DFT results

r2SCAN+rVV10 gives a freestanding Hf0.5Zr0.5O2 membrane with (112) faces and 8 cation layers, derived from the tetragonal P42/nmc polymorph (Miller indices referred to a 3.6 × 3.6 × 5.2 Å cell, alternating Hf and Zr planes, 4 H2O adsorbed per 37 Å² cell on each surface) (remark: not checked against measurements; it may have no barrier to the lower form; only metastable) an effective coordination number in cation layer 1 (counted from the surface, mean of both faces) of 7.1, an effective coordination number in cation layer 2 (counted from the surface, mean of both faces) of 5.8, an effective coordination number in cation layer 3 (counted from the surface, mean of both faces) of 6.5 and an effective coordination number in cation layer 4 (counted from the surface, mean of both faces) of 6.5.
r2SCAN+rVV10 gives a freestanding (010)-oriented monoclinic HfO2 (P21/c) thin film with a thickness of 6 cation layers (1 O per face in a 26 Å² surface unit cell, each replaced with 2 Cl) (remark: not checked against measurements) an effective coordination number in cation layer 1 (counted from the surface, mean of both faces) of 5.2, an effective coordination number in cation layer 2 (counted from the surface, mean of both faces) of 6.7 and an effective coordination number in cation layer 3 (counted from the surface, mean of both faces) of 6.8.
r2SCAN+rVV10 gives a freestanding ZrO2 membrane with (101) faces and 5 cation layers, derived from the tetragonal P42/nmc polymorph (3.6 × 3.6 × 5.2 Å cell setting, +3% equibiaxial strain, adsorbate-free) (remark: not checked against measurements; it may have no barrier to the lower form; only metastable) an effective coordination number in cation layer 1 (counted from the surface, mean of both faces) of 5.4, an effective coordination number in cation layer 2 (counted from the surface, mean of both faces) of 6.4 and an effective coordination number in cation layer 3 (counted from the surface, mean of both faces) of 6.3.
r2SCAN+rVV10 gives a freestanding anatase (I41/amd) TiO2 (100) slab with 8 cation layers (2×1 slab model with a 72 Å² cross section, 4 HCl added to each of its two faces) (remark: not checked against measurements) an effective coordination number in cation layer 1 (counted from the surface, mean of both faces) of 5.6, an effective coordination number in cation layer 2 (counted from the surface, mean of both faces) of 5.8, an effective coordination number in cation layer 3 (counted from the surface, mean of both faces) of 5.9 and an effective coordination number in cation layer 4 (counted from the surface, mean of both faces) of 5.9.